Simulation summary

TaV3Cu2 (Amm2) / PBEsol / density of states within about 0.4 eV of the Fermi energy: 0.873 states/eV per atom / mixing energy relative to V2Cu and Ta2Cu in the Fmmm structure: 29.45 meV atom⁻¹
IrMg3Ca2 (P6_3/mmc) / vdW-DF-cx / density of states within about 0.4 eV of the Fermi energy: 0.587 states/eV per atom
Sr3Nb4O12 (Im-3), neutral Sr vacancy, 38-atom cell / optB88-vdW / density of states within about 0.4 eV of the Fermi energy: 0.151 states/eV per atom
Pd8Co (I4/mmm), neutral interstitial B atom, 27-atom cell / r2SCAN+rVV10 / density of states within about 0.4 eV of the Fermi energy: 0.943 states/eV per atom / maximum site-projected spin moment: 2.373 μB
CoFe5Mn2 (R3m) / vdW-DF3-opt2 / density of states within about 0.4 eV of the Fermi energy: 1.584 states/eV per atom
GaInNb4C2 (P-6m2), neutral Nb self-interstitial, 32-atom cell / rev-vdW-DF2 / density of states within about 0.4 eV of the Fermi energy: 0.414 states/eV per atom
ordered BaIn3.5Al0.5 (P-4m2), neutral interstitial H atom, 40-atom cell / PBEsol / density of states within about 0.4 eV of the Fermi energy: 0.299 states/eV per atom
In4ZnBa (P2_1/m), Rb substitutional on Ba, 1 in 4 / PBEsol / density of states within about 0.4 eV of the Fermi energy: 0.394 states/eV per atom
Al5Rh2 (P6_3/mmc), Sn substitutional on Al (next to 8 Al and 4 Rh), 1 in 20 / r2SCAN+D3(BJ)-ATM+SOC / density of states within about 0.4 eV of the Fermi energy: 0.209 states/eV per atom
beta-W-type InNb3, vanadium substitutional on In, 1 in 8 / HISS / density of states within about 0.4 eV of the Fermi energy: 0.857 states/eV per atom
Cr4BC (I422) / r²SCAN / density of states within about 0.4 eV of the Fermi energy: 0.780 states/eV per atom / mixing energy relative to Cr2B and Cr2C in the I4/mcm structure: -0.608 meV atom⁻¹
Ga3AlMn4Ir4Fe4 (P-43m) / HSE06 / density of states within about 0.4 eV of the Fermi energy: 0.374 states/eV per atom / degree of spin polarisation around E_F: -14.24 % / maximum site-projected spin moment: 4.151 μB
In2ZnY (P4/mmm), Sc substitutional on Y, 1 in 8 / r²SCAN / density of states within about 0.4 eV of the Fermi energy: 0.340 states/eV per atom
Ru2Y2BSi2 (C2/m) / HSE06 / density of states within about 0.4 eV of the Fermi energy: 0.300 states/eV per atom
Al3CuNi3Pt (P4mm), Co substitutional on Pt, 1 in 4 / HSE06 / density of states within about 0.4 eV of the Fermi energy: 0.306 states/eV per atom
Zn5NiSc6 (Cmmm), neutral Sc vacancy (next to 1 Ni, 6 Sc and 7 Zn), 36-atom cell / vdW-DF / density of states within about 0.4 eV of the Fermi energy: 0.817 states/eV per atom
Pt3RuZr2Si4 (P-4m2), Nb substitutional on Zr, 1 in 8 / PBEsol / density of states within about 0.4 eV of the Fermi energy: 0.303 states/eV per atom
MoNbTa3S10 (R3m), neutral S vacancy (site 6 of 10), 45-atom cell / r²SCAN / density of states within about 0.4 eV of the Fermi energy: 0.471 states/eV per atom
CdY2Ge2 (P4/mbm), Zn substitutional on Cd, 1 in 6 / HSE06 / density of states within about 0.4 eV of the Fermi energy: 0.235 states/eV per atom
La2Zn2Al3 (P21/m), neutral Zn vacancy, 28-atom cell / r²SCAN / density of states within about 0.4 eV of the Fermi energy: 0.632 states/eV per atom
Pt2SnVSe8 (P2/m), Bi substitutional on Sn, 1 in 4 / r²SCAN (remark: doubtful: the cells may differ in a second way, such as a distortion that only some of them made, so their differences needn't come from the stated change) / density of states within about 0.4 eV of the Fermi energy: 0.308 states/eV per atom / degree of spin polarisation around E_F: 42.88 % / M_tot per cell: 4.917 μB / maximum site-projected spin moment: 1.530 μB
Co3Ti5 (P4/mmm), Mn substitutional on Ti (site 1 of 3), 1 in 20 / PBEsol / density of states within about 0.4 eV of the Fermi energy: 0.933 states/eV per atom / degree of spin polarisation around E_F: 3.63 % / M_tot per cell: 8.493 μB / maximum site-projected spin moment: 3.221 μB
Nb2Mn3Pt (R-3m), neutral Mn-on-Pt antisite, 24-atom cell / PBEsol / density of states within about 0.4 eV of the Fermi energy: 1.204 states/eV per atom / degree of spin polarisation around E_F: -0.77 % / maximum site-projected spin moment: 1.149 μB
SnCu4Ba2Sb3 (P-4m2), neutral interstitial B atom, 30-atom cell / HSE06 / density of states within about 0.4 eV of the Fermi energy: 0.266 states/eV per atom
Pb3Sr5F (Fmmm), O substitutional on F, 1 in 4 / HSE06 / density of states within about 0.4 eV of the Fermi energy: 0.500 states/eV per atom
CrCo7 (P-6m2), neutral Co vacancy (site 2 of 3), 24-atom cell / PBEsol (remark: doubtful) / density of states within about 0.4 eV of the Fermi energy: 1.131 states/eV per atom / degree of spin polarisation around E_F: -29.24 % / M_tot per cell: 19.29 μB / maximum site-projected spin moment: 1.630 μB
orthorhombic perovskite MoSrO3 (Imma) / r²SCAN / density of states within about 0.4 eV of the Fermi energy: 0.384 states/eV per atom
Zr3W3C5 (Cm), Hf substituting for Zr (site 1 of 2), 11.1% Hf / optB88-vdW / density of states within about 0.4 eV of the Fermi energy: 0.372 states/eV per atom
ZnPdRhMg (F-43m), In substitutional on Mg, 1 in 8 / r²SCAN (remark: doubtful) / density of states within about 0.4 eV of the Fermi energy: 0.240 states/eV per atom
ZnCo2Sc (Cmcm) / PBEsol / density of states within about 0.4 eV of the Fermi energy: 1.096 states/eV per atom / G_Hill: 64.84 GPa / E_Hill: 170.1 GPa / maximum site-projected spin moment: 0.000 μB / Hill-averaged Poisson ratio: 0.312 / longitudinal wave velocity of the polycrystalline aggregate: 5.643 km/s
MgTi2Pt2CuZn2 (P-4m2) / HSE06 / density of states within about 0.4 eV of the Fermi energy: 0.422 states/eV per atom
SnNbS3Se (Pm) / HSE06 / density of states within about 0.4 eV of the Fermi energy: 0.272 states/eV per atom